Calculated properties

[DFT-PBEsol] ordered BiSbTe₁.₅Se₁.₅, nanosheet: energy of mixing from BiSbTe3 and BiSbSe3 as such sheets = 15.64 meV/atom